crystal  space group  theory  result
Sn2TaNbTe4  #187  r2SCAN+rVV10  5s-projected local density of states at the Fermi level per eV per tin atom 0.085; 5p-projected local density of states at the Fermi level per eV per tin atom 0.38; 5d-projected local density of states at the Fermi level per eV per tantalum atom 1.20; 4d-projected local density of states at the Fermi level per eV per niobium atom 0.94; 5s-projected local density of states at the Fermi level per eV per tellurium atom 0.010; 5p-projected local density of states at the Fermi level per eV per tellurium atom 0.16
Ba2AgGaSe5  #36  r2SCAN+rVV10  n(Ga 4p) per atom summed over filled states 1.8; n(Se 4p) per atom summed over filled states 4.8; occupied Se 4p band centre relative to the VBM -2.82 eV
Ba2Ca(BO3)2  #166  r2SCAN shifted to the HSE06 gap  refractive index perpendicular to the c axis at 589 nm 1.82; nc(589 nm) 1.73
CuZn3Al12  P4/mmm  DFT-r2SCAN  n(Cu 3d) per atom summed over filled states 9.7; centroid of the occupied Cu 3d PDOS (EF = 0) -3.83 eV; n(Zn 3d) per atom summed over filled states 9.9; centroid of the occupied Zn 3d PDOS (EF = 0) -7.96 eV; n(Al 3p) per atom summed over filled states 2.3; centroid of the occupied Al 3p PDOS (EF = 0) -4.58 eV
C20H14Co  #2  r2SCAN+rVV10  EFG Vzz (Co) -13.0 ×10²¹ V/m²; Co quadrupolar asymmetry parameter ηQ 0.67; size of the Co NMR quadrupolar coupling CQ 132 MHz; maximum cobalt nuclear quadrupole resonance (NQR) frequency 27.0 MHz
Li2SrHfCl8  #2  DFT-r2SCAN  r²SCAN bandgap excluding SOC 4.04 eV
C3H10I3NO3Pb  #5  r2SCAN+rVV10  EFG Vzz (N) 2.12 ×10²¹ V/m²; N quadrupolar asymmetry parameter ηQ 0.60; size of the N NMR quadrupolar coupling CQ 1.05 MHz; maximum nitrogen nuclear quadrupole resonance (NQR) frequency 0.940 MHz; EFG Vzz (Pb) 5.14 ×10²¹ V/m²; Pb quadrupolar asymmetry parameter ηQ 0.11
SnI4  P-43m  r2SCAN+rVV10 shifted to the HSE06 gap  direct optical absorption coefficient α at λ = 589 nm 2.8 per μm; ideal PCE at 0.5 μm absorber thickness (direct transitions only) 26.4 %
Sc2Pt2Ga3Sn  Cm  DFT-r2SCAN  elastic modulus c11 227 GPa; elastic modulus c12 75.1 GPa; elastic modulus c13 81.4 GPa; elastic modulus c22 212 GPa; elastic modulus c23 119 GPa; elastic modulus c33 154 GPa
C15H20N2O3  Cc  r2SCAN+rVV10  average Bader volume of C 9.7 Å3; average Bader volume of H 5.7 Å3; average Bader volume of O 17.8 Å3; average Bader volume of N 12.7 Å3
Ba3Al2Si4  #12  DFT-r2SCAN  compression modulus 54 GPa
Y2BiPuO8  #65  r2SCAN+U  EFG Vzz (Y) 4.64 ×10²¹ V/m²; Y quadrupolar asymmetry parameter ηQ 0.43; EFG Vzz (Bi) -23.3 ×10²¹ V/m²; Bi quadrupolar asymmetry parameter ηQ 0.97; size of the Bi NMR quadrupolar coupling CQ 237 MHz; maximum bismuth nuclear quadrupole resonance (NQR) frequency 36.4 MHz
TiMoRe  #63  DFT-r2SCAN  reflectance trough wavelength 440 nm; reflectance at the dip minimum 55 %
Fe2Pt6B  #225  DFT-r2SCAN  mean net atomic charge of Fe from Bader analysis 1.02 e; mean net atomic charge of Pt from Bader analysis -0.43 e; mean net atomic charge of B from Bader analysis 0.56 e
ScCuZn11  #12  DFT-r2SCAN  interband imaginary permittivity ε″ at 0.5 eV 84; interband imaginary permittivity ε″ at 0.75 eV 50; interband imaginary permittivity ε″ at 1 eV 43; interband imaginary permittivity ε″ at 1.25 eV 29; interband imaginary permittivity ε″ at 1.5 eV 23; interband imaginary permittivity ε″ at 2 eV 24
Sc4BiPSe2  #10  DFT-r2SCAN  atomic volume 21.7 Å³ per atom